Calculated properties

PBEsol ΔSCF on r2SCAN+rVV10 geometries predicts that a surface Pt atom (bonded to 9 Pt, and to Mo of the adsorbate; level with the adsorbate-free surface's top heavy atom) beside the adsorbed product of the step MoO2Cl2 → MoOCl2* + O* on adsorbate-free Pt(111) (adsorption density 0.94 nm⁻²) (remark: its lab check passed, but had no case like this; the program warned about the relaxation's electronic state; the product may have lower forms) has a core-level Pt 4f7/2 binding energy (from the Fermi level, calibrated to one measured line) of 70.82 eV and a core-level Pt 4f7/2 binding-energy shift (relative to the substrate's own line) of -0.24 eV.